{"formula": "ScAlO3 perovskite", "sg": "Pnma", "case": "Li substituting for Sc, 1 in 8", "xc": "TM", "remark": "doubtful: the moment doesn't fit the electron count, so bands are partly filled on this k-mesh", "M_tot per cell [μ_B]": 1.634, "largest local magnetic moment (spin contribution) [μ_B]": 0.348}
{"formula": "cubic perovskite BaZrO₃", "case": "P_O, 1 in 24", "xc": "r2SCAN+D3(BJ)-ATM", "M_tot per cell [μ_B]": 1, "largest local magnetic moment (spin contribution) [μ_B]": 0.466}
{"formula": "chalcopyrite MgSiAs₂", "sg": "I4̄2d", "case": "Au_Si, 10% Au", "xc": "DFT-PBEsol", "remark": "doubtful: the moment doesn't fit the electron count, so bands are partly filled on this k-mesh", "M_tot per cell [μ_B]": 0.706, "largest local magnetic moment (spin contribution) [μ_B]": 0.083}
{"formula": "CsGaSe₂", "sg": "C2", "case": "V_Ga⁰ (site 2 of 2), 32-atom cell", "xc": "DFT-r2SCAN", "M_tot per cell [μ_B]": 1, "largest local magnetic moment (spin contribution) [μ_B]": 0.169}
{"formula": "MgMn2Rh3", "sg": "P4/mmm", "case": "Cd substituting for Mg, 1 in 4", "xc": "DFT-PBEsol", "remark": "doubtful", "M_tot per cell [μ_B]": 29.93}
{"formula": "Sr₃Sn₂O₇", "sg": "Cmcm", "case": "K_Sr (5-fold site), 1 in 12", "xc": "DFT-HSE06", "M_tot per cell [μ_B]": 1}
{"formula": "Ag₃PSe₄", "sg": "P4̄3n", "case": "Mo_P, 1 in 4", "xc": "optB88-vdW", "remark": "doubtful", "M_tot per cell [μ_B]": 0.406, "largest local magnetic moment (spin contribution) [μ_B]": 0.283}
{"formula": "perovskite BaSnO₃", "case": "Mg_Sn, 1 in 8", "xc": "r2SCAN+rVV10", "M_tot per cell [μ_B]": 1.984, "largest local magnetic moment (spin contribution) [μ_B]": 0.195}
{"formula": "In₃Ga₂Al₃N₈", "sg": "Cmm2", "case": "Zn_Ga (site 2 of 2), 1 in 4", "xc": "EV93", "remark": "doubtful", "M_tot per cell [μ_B]": 0.327, "largest local magnetic moment (spin contribution) [μ_B]": 0.093}
{"formula": "CaMgF₄", "sg": "C2/c", "case": "V_Ca⁰, 24-atom cell", "xc": "DFT-r2SCAN", "M_tot per cell [μ_B]": 2, "largest local magnetic moment (spin contribution) [μ_B]": 0.489}
{"formula": "ordered Rb₀.₈K₀.₂F", "sg": "Immm", "case": "V_F⁰ (site 1 of 3), 30-atom cell", "xc": "DFT-r2SCAN", "M_tot per cell [μ_B]": 1, "largest local magnetic moment (spin contribution) [μ_B]": 0.022}
{"formula": "ilmenite-type NiTiO₃", "case": "Mo_Ti, 1 in 8", "xc": "PBEsol+U", "remark": "not the ground state; doubtful", "M_tot per cell [μ_B]": 14, "largest local magnetic moment (spin contribution) [μ_B]": 1.747}
{"formula": "Pb₂HgS₂I₂", "sg": "C2/m", "case": "V_Pb⁰, 35-atom cell", "xc": "DFT (LDA)", "remark": "doubtful", "M_tot per cell [μ_B]": 0.253, "largest local magnetic moment (spin contribution) [μ_B]": 0.096}
{"formula": "ZnAg₅Nb₂S₈", "sg": "C222", "case": "far pair", "xc": "DFT (LDA)", "remark": "doubtful: a missing or small moment may come from starting with too little spin, or none", "M_tot per cell [μ_B]": 0.000, "largest local magnetic moment (spin contribution) [μ_B]": 0.000}
{"formula": "K₃WO₃F₃", "sg": "R3", "case": "V_K⁰ (site 2 of 3), 30-atom cell", "xc": "DFT-PBEsol", "M_tot per cell [μ_B]": 1, "largest local magnetic moment (spin contribution) [μ_B]": 0.131}
{"formula": "BeZn3S4", "sg": "P-43m", "case": "Ga substituting for Zn, 1 in 12", "xc": "DFT-PBEsol", "M_tot per cell [μ_B]": 0.926, "largest local magnetic moment (spin contribution) [μ_B]": 0.234}
{"formula": "CdZn3Se4", "sg": "Amm2", "case": "Sb substituting for Se (next to 2 Cd and 2 Zn), 1 in 16", "xc": "DFT-r2SCAN", "M_tot per cell [μ_B]": 1, "largest local magnetic moment (spin contribution) [μ_B]": 0.256}
{"formula": "AgAlS₂", "sg": "P3m1", "case": "Ti_Ag, 1 in 9", "xc": "DFT-PBEsol", "M_tot per cell [μ_B]": 3, "largest local magnetic moment (spin contribution) [μ_B]": 1.451}
{"formula": "wolframite InTaO₄", "sg": "P2/c", "case": "Zn_In, 12.5% Zn", "xc": "DFT (LDA)", "remark": "doubtful: the moment doesn't fit the electron count, so bands are partly filled on this k-mesh", "M_tot per cell [μ_B]": 0.803, "largest local magnetic moment (spin contribution) [μ_B]": 0.075}
{"formula": "InGa3N4", "sg": "Pmm2", "case": "neutral Ga vacancy (site 1 of 2), 32-atom cell", "xc": "optB88-vdW", "M_tot per cell [μ_B]": 2.999, "largest local magnetic moment (spin contribution) [μ_B]": 0.604}
{"formula": "wurtzite-derived BeSiN₂", "case": "substitutional vanadium on the Si site, 1 in 8", "xc": "r2SCAN+rVV10", "M_tot per cell [μ_B]": 1, "largest local magnetic moment (spin contribution) [μ_B]": 0.798}
{"formula": "SrBi₂O₄", "sg": "C2/m", "case": "Rh_Bi (site 2 of 2), 1 in 8", "xc": "EV93", "M_tot per cell [μ_B]": 2, "largest local magnetic moment (spin contribution) [μ_B]": 1.237}
{"formula": "ZrSn₄Se₁₀", "sg": "P3̄m1", "case": "V_Sn⁰ (site 2 of 2), 45-atom cell", "xc": "DD-RSH-CAM", "remark": "doubtful: the cell's symmetry or starting geometry may have kept it from a lower structure", "M_tot per cell [μ_B]": 0.500, "largest local magnetic moment (spin contribution) [μ_B]": 0.150}
{"formula": "Sc2Co12P7", "sg": "P-6", "case": "neutral Sc vacancy (18-fold site), 42-atom cell", "xc": "DFT-PBEsol", "M_tot per cell [μ_B]": 6.841, "largest local magnetic moment (spin contribution) [μ_B]": 0.537}